| Formula | Symmetry | System | Theory | Remark | Result |
|---|---|---|---|---|---|
| HfZrGa2 | I41md | (110) surface, 4.1 Å film | MACE-MPA-0 (machine-learned potential) | doubtful | surface energy 1.54 J/m2 |
| Ti3Ni4As4 | I-42m | - | HSE06 | - | calculated max. energy gap near EF 1.111 eV; calculated E_LUMO − E_HOMO 1.111 eV |
| Pb4SSe3 | P-1 | tellurium at the sulfur position, substituted fraction x = 1/4 | HSE06 | - | calculated max. energy gap near EF 0.819 eV; calculated E_LUMO − E_HOMO 0.819 eV |
| Te2As2S | R-3m | sheet, 3 layers | r²SCAN+rVV10 | - | conduction band minimum below the vacuum level 3.98 eV |
| Pd7Cu4In | P-1 | neutral Pd-on-Cu antisite (next to 3 Cu and 9 Pd), 24-atom cell | r²SCAN | - | average outward displacement of the defect's nearest neighbors 0.028 Å; displacement d_max of the most displaced host atom 0.064 Å |
| AgCu5 | Cmmm | (010) surface plane, d_slab = 16.4 Å | LDA | doubtful: it includes the strain energy of another functional's geometry | surface energy 2.38 J/m2 |
| CV2 | P-3m1 | oxygen at the carbon position, substituted fraction x = 1/9 | LDA | - | mean density of states in a window of roughly ±0.4 eV centred on EF 0.597 states/eV per atom |
| Ta2WMn | Fm-3m | (110) surface plane, d_slab = 8.8 Å | PBEsol+DMFT | - | largest long-lived d-shell local moment in the paramagnetic state 1.636 Bohr magnetons; largest instantaneous d-shell magnetic moment 2.574 Bohr magnetons; effective mass enhancement 1.717 |
| Ca2LuSbO6 | R-3 | (11-20) surface plane, d_slab = 8.6 Å | HSE06 | - | mean nearest-neighbor separation 2.039 Å; slab thickness between the outermost nuclei 7.461 Å; minimum atomic pair distance r_min 1.896 Å |
| Cd6SSe5 | P31m | neutral oxygen in an interstitial position, 36 atoms per supercell, pure elements as reference | HSE06 | - | formation enthalpy 0.26 eV |
| AgCu2I4 | I-4 | - | vdW-DF2 | - | mean density of states in a window of roughly ±0.4 eV centred on EF 0.757 states/eV per atom |
| Ga2TeS | C2/m | 2D sheet, number of layers: 2 | PBEsol+D3(BJ) | doubtful: the result may have an error that comes from the set-up or the analysis | conduction-band effective mass 0.20 mₑ |